Calculated properties

formula	space group	method	result	experiment
monoclinic ThLiNaTeO6	P2_1, #4	r²SCAN	mass density 6.53 g/cm3; E_coh 5.14 eV/atom	-
orthorhombic yttrium manganite	-	r²SCAN	magnetization M 0.00 μB per atom	YMnO3 (hexagonal, P63cm): saturation moment per atom 0.04 μB (in a saturating field, average per Mn over oxygen-deficient strained film on Al2O3 with coexisting ferromagnetic and antiferromagnetic regions, SQUID magnetometry)